compound & symmetry & method & remark & formation energy [eV/atom] & measured \\
\hline
La$_2$MgSiO$_6$ & R-3, rhombohedral & MACE-MPA-0 (machine-learned potential) & - & -3.30 & - \\
BaSeP$_2$O$_8$ & C2/m, monoclinic & r²SCAN & - & -2.18 & - \\
CuAu$_3$ & Pmmn, orthorhombic & r²SCAN & - & -0.01 & CuAu3 (phase not stated): formation enthalpy -16.1 kJ/mol, or -0.0417 eV/atom (298 K) \\
Ni$_3$Ru$_3$Mo$_2$ & P-6m2, hexagonal & DFT-LDA & doubtful: it includes the strain energy of another functional's geometry & -0.05 & - \\
In5AsSb4 & Cmmm & GGA-PBEsol & - & 0.08 & - \\
ordered Hf$_2$Fe$_2$AuRhAl$_{0.5}$In$_{1.5}$ & Fmm2, orthorhombic & PET-OMat-S (machine-learned potential) & - & -0.34 & - \\
Ba6SSe3Te2 & C2/m & SevenNet-l3i5 (machine-learned potential) & - & -1.97 & - \\
AlSF & Amm2, orthorhombic & RPA@r2SCAN & - & -2.05 & - \\
Sr2MoCdO6 & Fm-3m & GGA-PBEsol & - & -2.28 & - \\
Zn2SnAs3 & Cc & N12 & doubtful: it includes the strain energy of another functional's geometry & -0.06 & - \\
GaCuCl$_4$ & I-4, tetragonal & GGA-PBEsol & - & -0.95 & - \\
Pd$_3$HfSi$_5$ & Imm2, orthorhombic & mBEEF & - & -0.29 & - \\
Pt$_7$Zr & I4/mmm, tetragonal & r²SCAN & - & -0.58 & - \\
Co6Sn5Al & Cmmm & GGA-PBEsol & - & -0.01 & - \\
CoFeMoGe & F-43m, cubic & r2SCAN+rVV10 & - & 0.07 & - \\
Bi$_2$NiBa & Cmcm, orthorhombic & PET-OMat-S (machine-learned potential) & - & -0.44 & - \\
Sn$_4$AgAuPdCo & Cm, monoclinic & HSE & doubtful: it includes the strain energy of another functional's geometry & -0.11 & - \\
SrPdSb2O6 & R3 & HSE & doubtful: it includes the strain energy of another functional's geometry & -1.17 & - \\
Sn$_4$CuAuNi$_2$ & P312, trigonal & HSE & doubtful: it includes the strain energy of another functional's geometry & -0.19 & - \\
CoRu5Sn6 & C2/m & BEEF-vdW & doubtful & 0.01 & - \\
RhFe$_3$ & Fm-3m, cubic & RPA@PBEsol & doubtful: it includes the strain energy of another functional's geometry & -0.11 & - \\
ordered Zr$_{0.5}$Ti$_{0.5}$C & P-3m1, trigonal & r2SCAN+SOC & - & -0.99 & - \\
Hg$_2$PdK$_2$Cl$_8$ & C2/m, monoclinic & r²SCAN & - & -1.23 & - \\
PtZr$_3$S$_2$Se$_6$ & P2/m, monoclinic & rev-vdW-DF2 & - & -1.10 & - \\